Calculated properties

compound & space group & case & theory & remark & result \\
\hline
Cs$_{2}$RuO$_{2}$Cl$_{4}$ & I4/mmm & - & r²SCAN & - & volume 29.3 A^3/atom \\
In$_{4}$AlPAs$_{4}$ & I$\bar{4}$m2 & - & PET-MAD-S 1.6 (machine-learned potential) & - & bulk modulus B$_{0}$ 60 GPa \\
HfZrO$_{4}$ & P$\bar{4}$m2 & point defect Ta$_{\mathrm{Hf}}$, 12.5% Ta-doped, under +1.2% (001) epitaxial strain & revTPSS & - & total spin magnetic moment of the cell 0.926 μB; maximum local spin moment 0.544 μB \\
trigonal Na$_{3}$InCl$_{6}$(0001) surface & P$\bar{3}$1c & 12.4 Å thick film & r²SCAN+D4 & - & E$_{vac}$ − E$_{VBM}$ 8.70 eV \\
Rh$_{2}$AgSn$_{4}$ & R$\bar{3}$m & - & r²SCAN+D3(BJ) & - & computed band gap 0.00 eV \\
Zr$_{3}$Ir & C2 & - & r²SCAN & - & D(E) averaged from about 0.4 eV below to about 0.4 eV above E$_{F}$ 1.087 states/eV per atom \\
CaSc2O4 & Cmcm & Y substituting for Ca, 1 in 6 & HSE06 & doubtful: it includes the strain energy of another functional's geometry & energy of substitution -0.13 eV \\
Pb2Bi2S5 & P-3m1 & sheet, 2 layers & HSE06 & - & computed lowest direct band-gap energy E$_{dir}$ 1.334 eV \\
RaAs$_{2}$O$_{6}$(10$\bar{1}$1) surface & P$\bar{3}$1m & 7.0 Å thick film & r²SCAN & - & EA 2.28 eV \\
WIr$_{8}$ & I4/mmm & - & r²SCAN+SOC & - & D(E) averaged from about 0.4 eV below to about 0.4 eV above E$_{F}$ 0.745 states/eV per atom \\
Au2Cu & Pnma & (010) surface, 8.0 Å film & WC & doubtful: it includes the strain energy of another functional's geometry & surface energy per unit area 1.58 J/m2 \\
Ru$_{5}$AuGa$_{6}$(001) surface & Immm & 12.7 Å thick film & HSE06 & - & D(E) averaged from about 0.2 eV below to about 0.2 eV above E$_{F}$ 0.315 states/eV per atom \\
L12 Ni$_{3}$Al(311) surface & - & 5.3 Å thick film & HSE06 & - & D(E) averaged from about 0.2 eV below to about 0.2 eV above E$_{F}$ 0.283 states/eV per atom; near-E$_{F}$ spin polarization 6.59 %; maximum local spin moment 0.912 μB \\
HfTi$_{2}$MoN$_{4}$(11$\bar{2}$0) surface & P$\bar{3}$m1 & 4.4 Å thick film & r²SCAN & - & computed band gap 0.00 eV \\
KSnBr$_{3}$(100) surface & Cmcm & 8.6 Å thick film & HSE06 & - & computed lowest direct band-gap energy E$_{dir}$ 2.886 eV \\
Cu$_{11}$In$_{9}$ & P2/m & point defect Zn$_{\mathrm{In}}$ (site 1 of 5), 1 out of 18 & BLYP & doubtful: it includes the strain energy of another functional's geometry & energy of substitution -0.65 eV \\